| Compound | System | Functional | Remark | Result |
|---|---|---|---|---|
| a-Si3N4 surface model with 4.3 NH2 sites and 4.3 NH sites per nm² | etch step (*N)3Si(NH2) + HF(g) → (*N)2SiF(NH2) + *NH (HF breaking the Si-N back bond), initial coordination shell of the reacting Si: 4 N at 1.73, 1.73, 1.79 and 1.79 Å, scissile bond 1.79 Å, supercell area 1.16 nm² | r2SCAN+rVV10 | its edge-sharing tetrahedra may be unusually reactive; one patch of a glass that a learned potential made; one site of one small amorphous model; the surface is metastable, as it has a lower form | d(Si–F) of the new bond in the product 1.62 Å; d(N–H) of the new bond in the product 1.01 Å |
| 5-layer stack of BN in Ab Bc Ab Bc Ab stacking | site letters run upward through the stack, cations lowercase and anions uppercase | rev-vdW-DF2 | not checked against measurements | valence band edge referenced to the upper vacuum level -6.036 eV; E_CBM − E_vac (top side) -1.741 eV |
| Pca2₁ HfO2 with 6.25% Ti on the cation sites | (001)-oriented film, ε = +1% (biaxial), one Hf30Ti2O64 special quasirandom structure, monodomain, x1 along the long cell axis, x3 along P referenced to fluorite | r2SCAN+rVV10 | not checked against measurements | stiffness tensor element c44 91 GPa; stiffness tensor element c55 77 GPa; stiffness tensor element c66 124 GPa |
| bare Mo(110) | C atom (in C6H13S; bonded to 3 H and C) of reacted HexSH (split into C6H13S (on Mo) and H (on Mo)), coverage 0.89 per nm² | r2SCAN+rVV10 | other products may be lower | carbon–hydrogen bond length 1.09 Å; C–C bond length 1.52 Å; height above the topmost non-hydrogen atom of the adsorbate-free surface 3.7 Å |